First-principles data

crystal & space group & method & formation enthalpy [eV per atom] & observed \\
\hline
ReCl3 & R-3m & r2SCAN+D4 & -0.91 & formation enthalpy = -263.6 kJ/mol (hexagonal, 298 K) \\
W5B21 & P63/m & optB88-vdW & -0.20 & - \\